At the DFT-r2SCAN level, B1 SeSr shows a cell parameter a of 6.277 Å, a calculated density of 4.473 g/cc, an average nearest-neighbour interatomic distance of 3.139 Å, a shortest center-to-vertex distance in the Se coordination polyhedron of 3.139 Å and a distance from selenium to the furthest atom in its first coordination sphere of 3.139 Å. Experimentally, it has a = 6.246 Å (rock salt) and a density of 4.54 g/cm³.
According to DFT-PBEsol, Mg2Ge4Te2SSe3 (space group Cm) has a cell parameter a of 20.59 Å, a unit cell dimension b of 3.998 Å, a unit-cell edge length c of 6.972 Å, a calculated density of 5.281 g/cc, an average nearest-neighbour interatomic distance of 2.691 Å and an interaxial angle β in the conventional cell of 108.9 deg.
According to DFT-PBEsol, B2 RhSc (space group Pm-3m) has a cell parameter a of 3.187 Å, a calculated density of 7.583 g/cc, an average nearest-neighbour interatomic distance of 2.760 Å and an average distance between Rh and its 8 nearest neighbours of 2.760 Å. As measured, RhSc (Pm-3m) has a = 3.206 Å (CsCl type).
At the DFT-r2SCAN level, orthorhombic tin silicide SnSi2 (space group Imma) (-1.5% equibiaxial strain in (001)) shows a cell parameter a of 3.995 Å, a unit cell dimension b of 12.16 Å, a unit-cell edge length c of 5.897 Å, a calculated density of 4.056 g/cc, an average nearest-neighbour interatomic distance of 2.424 Å and a shortest center-to-vertex distance in the Sn coordination polyhedron of 2.580 Å.
According to DFT-HSE06, Ga2Al2TeS3Se2 (space group P1) has a cell parameter a of 6.680 Å, a unit cell dimension b of 6.715 Å, a unit-cell edge length c of 6.874 Å, a calculated density of 3.777 g/cc and an average nearest-neighbour interatomic distance of 2.297 Å.
According to r2SCAN+rVV10, rhombohedral GeSe (space group R-3m) has a cell parameter a of 3.758 Å, a unit-cell edge length c of 23.30 Å, a calculated density of 5.301 g/cc, an average nearest-neighbour interatomic distance of 2.547 Å and an average distance between Se and its 3 nearest neighbours of 2.547 Å. Experiment gives GeSe (orthorhombic, Pnma) a density of 5.52 g/cm³.
According to r2SCAN+D3(BJ), trigonal AsITe (space group P3m1) has a cell parameter a of 4.043 Å, a unit-cell edge length c of 6.760 Å, a calculated density of 5.717 g/cc, an average nearest-neighbour interatomic distance of 2.877 Å and an average distance between As and its 6 nearest neighbours of 2.919 Å.
According to r2SCAN+D3(BJ), trigonal Se4Sn2Te2Zr (space group P3m1) (-0.75% equibiaxial strain in (0001)) has a cell parameter a of 3.858 Å, a unit-cell edge length c of 19.33 Å, a calculated density of 5.998 g/cc, an average nearest-neighbour interatomic distance of 2.753 Å, a shortest center-to-vertex distance in the Se coordination polyhedron of 2.679 Å and a distance from selenium to the furthest atom in its first coordination sphere of 2.725 Å.
According to DFT-r2SCAN, cooperite (PtS) has a cell parameter a of 3.496 Å, a unit-cell edge length c of 6.111 Å, a calculated density of 10.10 g/cc, an average nearest-neighbour interatomic distance of 2.321 Å, a shortest center-to-vertex distance in the Pt coordination polyhedron of 2.321 Å and a distance from platinum to the furthest atom in its first coordination sphere of 2.321 Å. Experimentally, it has a = 3.47, c = 6.109 Å (tetragonal) and a density of 10.04 g/cm³ (300 K).
According to DFT-r2SCAN, delafossite AgAlO2 (space group R-3m) (+1.5% equibiaxial strain in (10-10)) has a cell parameter a of 2.875 Å, a unit-cell edge length c of 18.66 Å, a calculated density of 6.157 g/cc, an average nearest-neighbour interatomic distance of 1.969 Å, a shortest center-to-vertex distance in the Ag coordination polyhedron of 2.145 Å and a distance from silver to the furthest atom in its first coordination sphere of 2.145 Å. In experiments on unstrained AgAlO2 (R-3m), a = 2.89, c = 18.27 Å.
According to DFT-r2SCAN, rhombohedral AlSbTeZn (space group R3m) (ε_[1-100] = -2%, uniaxial) has a cell parameter a of 4.291 Å, a unit-cell edge length c of 21.35 Å, a calculated density of 4.933 g/cc, an average nearest-neighbour interatomic distance of 2.631 Å, a shortest center-to-vertex distance in the Sb coordination polyhedron of 2.613 Å and a distance from antimony to the furthest atom in its first coordination sphere of 2.649 Å.
According to DFT-HSE06, rhombohedral Cd2Mg3S2Te3 (space group R3m) (+2% equibiaxial strain in (0001)) has a cell parameter a of 4.468 Å, a unit-cell edge length c of 53.37 Å, a calculated density of 4.020 g/cc, an average nearest-neighbour interatomic distance of 2.670 Å, a shortest center-to-vertex distance in the Te coordination polyhedron of 2.765 Å and a distance from tellurium to the furthest atom in its first coordination sphere of 2.800 Å.
According to DFT-r2SCAN, orthorhombic intermetallic MnCoNi4 (space group Pmm2) (at 10 gigapascals) has a cell parameter a of 2.491 Å, a unit cell dimension b of 3.434 Å, a unit-cell edge length c of 7.424 Å, a calculated density of 9.116 g/cc, an average nearest-neighbour interatomic distance of 2.428 Å and a shortest center-to-vertex distance in the Mn coordination polyhedron of 2.482 Å.
According to DFT-r2SCAN, trigonal Al2As2GaP (space group P3m1) (-1.2% equibiaxial strain in (0001)) has a cell parameter a of 3.916 Å, a unit-cell edge length c of 9.758 Å, a calculated density of 3.902 g/cc, an average nearest-neighbour interatomic distance of 2.399 Å, a shortest center-to-vertex distance in the P coordination polyhedron of 2.373 Å and a distance from phosphorus to the furthest atom in its first coordination sphere of 2.386 Å.
At the DFT-r2SCAN level, tetragonal K2Na2SeTe (space group P4mm) shows a cell parameter a of 4.890 Å, a unit-cell edge length c of 8.004 Å, a calculated density of 2.870 g/cc and an average nearest-neighbour interatomic distance of 3.129 Å.
At the DFT-PBEsol level, monoclinic intermetallic Ga4Sn (space group C2/m) shows a cell parameter a of 7.771 Å, a unit cell dimension b of 4.314 Å, a unit-cell edge length c of 6.368 Å, a calculated density of 6.393 g/cc, an average nearest-neighbour interatomic distance of 2.663 Å and an interaxial angle β in the conventional cell of 104.6 deg.